Simulation summary

## O interstitial near the o-Hf0.5Zr0.5O2(100)/a-Al2O3 interface, depth of 2.4 Å in amorphous Al2O3 from interface 1, 4 Al neighbor(s) in charge state 0, 3 Al neighbor(s) in charge state -2
HSE06 results
remark: one site in one model; shallow levels aren't counted
thermodynamically stable charge state at E_F = E_VBM of orthorhombic Hf0.5Zr0.5O2: 0.00 e
lowest-energy charge state with the Fermi level at the conduction-band minimum of orthorhombic Hf0.5Zr0.5O2: -2 e